Simulation summary

Crystal  Method  Remark  Harmonic-oscillator adsorption free energy at 10 Pa, 200 °C [eV]  Harmonic-oscillator adsorption free energy at 10 Pa, 300 °C [eV]  Harmonic-oscillator adsorption free energy at 10 Pa, 400 °C [eV]
MoO2I2 adsorbed on Mo(110)  rev-vdW-DF2  this method missed its lab check on binding energies  -4.80  -4.49  -4.20